Compound & Space group & Functional & Remark & Formation energy [eV/atom] \\
\hline
Ga4AlN5 & I-4 & PW91 & doubtful: it includes the strain energy of another functional's geometry & -0.60 \\
Y2ScInN4 & R3m & PET-MAD-S 1.6 (machine-learned potential) & - & -1.52 \\